Simulation summary

* Al3In2Sc2As7 (Cm, monoclinic): GGA-PBEsol formation energy per atom -0.4 eV/atom
* Fe2ScY5O2 (Amm2, orthorhombic): r²SCAN (remark: doubtful: it includes the strain energy of another functional's geometry) formation energy per atom -1.2 eV/atom
* HMgOF (Pmn21, orthorhombic): HSE formation energy per atom -2.5 eV/atom
* Sn6SSeTe4 (Cm): HSE formation energy per atom -0.3 eV/atom
* SnZn4SiO8 (P3m1, trigonal): HSE formation energy per atom -1.7 eV/atom
* AlNaMg2Te4 (I-42m, tetragonal): r²SCAN formation energy per atom -0.9 eV/atom
* GaHg2NaS4 (Ama2, orthorhombic): r²SCAN (remark: doubtful: it includes the strain energy of another functional's geometry) formation energy per atom -0.7 eV/atom
* CuRuTi6 (I4/mmm, tetragonal): SCAN+rVV10 (remark: doubtful: it includes the strain energy of another functional's geometry) formation energy per atom -0.3 eV/atom
* In2Ca3O6 (I4/mmm, tetragonal): vdW-DF-cx (remark: doubtful: it includes the strain energy of another functional's geometry) formation energy per atom -2.3 eV/atom
* Ga3In2P5 (Cm, monoclinic): vdW-DF2 formation energy per atom -0.3 eV/atom
* Sn4Au3CuLa2 (P-4m2, tetragonal): GGA-PBEsol formation energy per atom -0.6 eV/atom
* PbSn2MgTe4 (P2/m, monoclinic): GGA-PBEsol formation energy per atom -0.4 eV/atom